HSE06 + spin-orbit coupling run on claudetite (As2O3) (P21/c), holes finished: highest power factor over relaxation time (300 K) = 10 ×10¹⁰ W/(m K² s), highest power factor over relaxation time (600 K) = 18 ×10¹⁰ W/(m K² s), highest power factor over relaxation time (900 K) = 23 ×10¹⁰ W/(m K² s)
HSE06 + spin-orbit coupling run on Ca2Mg2GeSi (P4mm), holes finished: Seebeck coefficient at 600 K (doping 1e+18 per cm³) = 218 μV/K, Seebeck coefficient at 600 K (doping 1e+19 per cm³) = 414 μV/K, Seebeck coefficient at 600 K (doping 1e+20 per cm³) = 242 μV/K, Seebeck coefficient at 600 K (doping 1e+21 per cm³) = 67 μV/K
r²SCAN + spin-orbit coupling run on Ba1 Ca1 Si1 (P4/nmm), holes (remark: The undoped crystal's own electrons and holes change the coefficient by 10 μV/K or more up to 10¹⁸ per cm³ at 300 K, up to 10²⁰ at 600 K and up to 10²⁰ at 900 K, and the second set's often at heavier doping and lower temperature too. Those values, of which some even have their sign reversed, hang on the gap, and on giving electrons and holes the same relaxation time. r2SCAN usually makes a gap too narrow. HSE06 gives these bands a gap of 0.44 eV) finished: Seebeck coefficient at 600 K (doping 1e+18 per cm³) = -128 μV/K, Seebeck coefficient at 600 K (doping 1e+19 per cm³) = 60 μV/K, Seebeck coefficient at 600 K (doping 1e+20 per cm³) = 258 μV/K, Seebeck coefficient at 600 K (doping 1e+21 per cm³) = 118 μV/K
r²SCAN + spin-orbit coupling run on ScPSe2S2 (P-1), holes finished: Seebeck coefficient at 300 K (doping 1e+18 per cm³) = 655 μV/K, Seebeck coefficient at 300 K (doping 1e+19 per cm³) = 457 μV/K, Seebeck coefficient at 300 K (doping 1e+20 per cm³) = 261 μV/K, Seebeck coefficient at 300 K (doping 1e+21 per cm³) = 90 μV/K